DFT results

We ran N12 on AlCZr3 (Pm-3m) (-1% biaxial strain in the (001) plane) and found that its calculated energy band gap is 0.00 eV.

We ran TASK on Ba6O15Pd5 (R32) (remark: doubtful: a missing or small moment may come from starting with too little spin, or none) and found that its calculated energy band gap is 0.00 eV.

When Bi3Ga4P (P-43m) is calculated with HSE06, the calculated energy band gap is 0.00 eV.

When BiCaPSr2 (P4/mmm) (at 6 GPa) is calculated with HSEsol, the calculated energy band gap is 0.46 eV.

We ran DD-r2SCANH on C6H8N3O5Re (P-1) and found that its calculated energy band gap is 5.94 eV.

When C2CuKN2 (R-3m) is calculated with r2SCAN, the calculated energy band gap is 3.15 eV.

We ran PBEsol+DMFT on CoTa (Pnma) and found that its calculated energy band gap is 0.00 eV.

When AlFSe (P-1) (on the lattice of AlTeF) is calculated with vdW-DF2, the calculated energy band gap is 2.20 eV.

We ran HSE06 on Al2Pd5Y (I4/mmm) (at 20 GPa) and found that its calculated energy band gap is 0.00 eV.

When Pb2S3Sn (Immm) (started as Immm) is calculated with WC, the calculated energy band gap is 0.00 eV.

We ran rVV10 on C12H12S4 (P2_1/c) (at 4 GPa) and found that its calculated energy band gap is 0.99 eV.

When ordered Cd0.5Zn0.5SiO3 (P3m1) is calculated with HSE06, the calculated energy band gap is 1.67 eV.

When WPd2Au (R-3m) is calculated with HSE06, the calculated energy band gap is 0.00 eV.

We ran PBEsol on B3CHf2 (Imm2) (-1% uniaxial strain along [010]) and found that its calculated energy band gap is 0.00 eV.

We ran GAM on BaCuZnAl (R3m) and found that its calculated energy band gap is 0.00 eV.

We ran HSE06 on Cs2F6GaK (Fm-3m) and found that its calculated energy band gap is 8.67 eV.

When NbSe3TeZr (Pm) (+1.5% biaxial strain in the (001) plane) is calculated with HSE06, the calculated energy band gap is 0.00 eV.

We ran HSE06 on F2NiPt (R-3m) and found that its calculated energy band gap is 0.00 eV.

When K2PdTe2 (Cmc2_1) is calculated with revPBE0, the calculated energy band gap is 2.25 eV.

When Ga2NiTa (P4/mmm) is calculated with HSE06, the calculated energy band gap is 0.00 eV.

We ran HISS on Mo2NbW5 (I4/mmm) and found that its calculated energy band gap is 0.00 eV.

We ran B3LYP on sodium lanthanum titanate (P4/mmm) (at 7.5 GPa) and found that its calculated energy band gap is 3.83 eV.

When Al2Cu2IrPt (Fmm2) is calculated with optB88-vdW, the calculated energy band gap is 0.00 eV.

We ran PBEsol on hexagonal trinickel nitride (+1% biaxial strain in the (10-10) plane) and found that its calculated energy band gap is 0.00 eV.